α-quartz SiO2(10-10) with 7.6 vicinal silanols per nm², after replacing 0.8 OH per nm² by F, reaction OH(surface) + HF(g) → F(surface) + H2O(g), 1.31 nm² cell by rev-vdW-DF2//r2SCAN+rVV10 (remark: not checked against measurements) -> coverage-averaged reaction energy, 0 → this coverage -0.12 eV
germanium (111) surface, fully hydrogen-terminated with one H per top Ge atom, after adsorbing 4.8 H per nm², reaction H(g) → H(surface), 1.25 nm² cell by r2SCAN+rVV10 (remark: this method missed its lab check on metals; a rebuilt layer, which a real surface needn't reach) -> coverage-averaged reaction energy, 0 → this coverage -2.12 eV
initially clean Rh(100) after adsorption of 13.9 Cl atoms per nm², reaction 1/2 Cl2(g) → Cl(surface), 1.15 nm² cell by rev-vdW-DF2//r2SCAN+rVV10 (remark: r2SCAN+rVV10 missed its lab check; a rebuilt layer, which a real surface needn't reach; r2SCAN+rVV10's magnetism here may be an artefact) -> coverage-averaged reaction energy, 0 → this coverage -1.44 eV, incremental reaction energy, averaged from 10.5 per nm² up to this coverage -0.49 eV
Si(100)-(2×1), with one Br on each dimer atom, after replacing 3.4 Br per nm² by F, reaction Br(surface) + 1/2 F2(g) → F(surface) + 1/2 Br2(g), 1.18 nm² cell by rev-vdW-DF2//r2SCAN+rVV10 (remark: r2SCAN+rVV10 missed its lab check on metals) -> coverage-averaged reaction energy, 0 → this coverage -2.39 eV
4H-polytype SiC(000-1) with a single H on each top C atom, after it has adsorbed 12.2 H per nm², reaction H(g) → H(surface), 0.98 nm² cell by rev-vdW-DF2//r2SCAN+rVV10 (remark: r2SCAN+rVV10 missed its lab check on metals; a rebuilt layer, which a real surface needn't reach; on the hexagonally stacked one of this polytype's two terraces) -> coverage-averaged reaction energy, 0 → this coverage -2.32 eV
initially bare tetragonal SrTiO3(001), SrO-ended, after replacing 7.4 O per nm² by 2 Cl each, reaction O(surface) + 2 HCl(g) → 2 Cl(surface) + H2O(g), 1.21 nm² cell by HSE06//r2SCAN+rVV10 (remark: not checked against measurements; a rebuilt layer, which a real surface needn't reach) -> coverage-averaged reaction energy, 0 → this coverage -1.99 eV, incremental reaction energy, averaged from 5.0 per nm² up to this coverage -1.13 eV
HBr/β-Si<sub>3</sub>N<sub>4</sub>(10-10) (6.8 molecules nm⁻² adsorbed on the clean surface), reaction HBr(g) → HBr(surface, split or whole), 1.32 nm² cell by r2SCAN+rVV10 (remark: not checked against measurements; a rebuilt layer, which a real surface needn't reach) -> coverage-averaged reaction energy, 0 → this coverage -2.66 eV, incremental reaction energy, averaged from 4.5 per nm² up to this coverage -0.63 eV
GaAs(110) + 0.7 O/nm² (adsorbed on the bare surface), reaction H2O(g) → O(surface) + H2(g), 1.35 nm² cell by HSE06//r2SCAN+rVV10 (remark: r2SCAN+rVV10 missed its lab check on metals; a rebuilt layer, which a real surface needn't reach) -> coverage-averaged reaction energy, 0 → this coverage 1.12 eV